{"formula": "amorphous form of InGaZnO4", "case": "O atom (bonded to 2 Ga and 1 Zn; 2.51 Å from the defect) at an O vacancy holding one H (charge -1; as H on metal; the missing O was bonded to 2 Ga and 2 Zn; nearest metals Zn at 2.0 Å, Ga at 2.0 Å, Zn at 2.0 Å, Ga at 2.4 Å and Zn at 3.3 Å)", "xc": "DFT-r2SCAN", "remark": "such values missed their lab check; a learned potential made the glass; metals trap two of the electrons, and in HSE06 such forms are almost never as stable as charge +1", "quadrupole coupling C_Q of ¹⁷O [MHz]": 3.15, "field-gradient asymmetry η": 0.86}